Computed values

1. LiF2H (space group R-3m), under biaxial strain of +1% in the (0001) plane: PBE strain normal to the (0001) plane -0.278 %
2. In3PAs2 (space group P3m1), under biaxial strain of +1.5% in the (0001) plane: PBE strain normal to the (0001) plane -0.905 %
3. CoMnO3 (space group R-3), -0.8% biaxial strain in the (0001) plane: PBEsol (remark: not the ground state) strain normal to the (0001) plane 0.794 %
4. TaSiC2 (space group P3m1), under biaxial strain of -1% in the (0001) plane: PBEsol strain normal to the (0001) plane 0.644 %
5. WMoS3Se (space group P3m1), under biaxial strain of -0.5% in the (0001) plane: PBE+D3(BJ) strain normal to the (0001) plane 0.172 %
6. CdMnSe2 (space group R-3m), under biaxial strain of +2.4% in the (0001) plane: PBEsol strain normal to the (0001) plane -2.348 %
7. In3Ga2Sb5 (space group R3m), -1.5% biaxial strain in the (0001) plane: PBEsol strain normal to the (0001) plane 0.885 %
8. FeNiTi2O6 (space group R3), under biaxial strain of +1% in the (0001) plane: PBE strain normal to the (0001) plane -0.927 %
9. ZrTa3Nb4N8 (space group P3m1), under biaxial strain of +1.5% in the (0001) plane: PBE strain normal to the (0001) plane -0.743 %
10. V2WMoS8 (space group P-6m2), under biaxial strain of -1.5% in the (0001) plane: rev-vdW-DF2 strain normal to the (0001) plane 0.641 %
11. rhombohedral BiFeO3 (space group R3c), under biaxial strain of -0.75% in the (0001) plane: PBE strain normal to the (0001) plane 0.558 %
12. MoReS2Se2 (space group P-6m2), under biaxial strain of +1% in the (0001) plane: r2SCAN+D3(BJ) strain normal to the (0001) plane -0.905 %